DFT results

WC predicts that NaIn2I2Cl [C2/c, monoclinic] (remark: doubtful: it includes the strain energy of another functional's geometry) has a mixing energy relative to NaIn2I3 and NaIn2Cl3 in the Immm structure of -17.53 meV atom⁻¹.